Computed values

## undercoordinated Si atom with three O neighbours near the interface in model 2 of SiO2 on Si(111), 1.2 Å into the amorphous SiO2 from interface 1, total charge 0, reaction: Si• + H2 → Si-H + H
r2SCAN results
remark: one path at one site in one model; the same calculation in HSE06 missed its lab check
E_IS − E(DB⁰) − E(H2, gas): 0.01 eV
saddle-point energy relative to the neutral dangling bond and H2 at infinite separation: 0.43 eV
E_FS relative to neutral DB + H2(g): 0.35 eV
reaction energy from isolated reactants to isolated products: 0.43 eV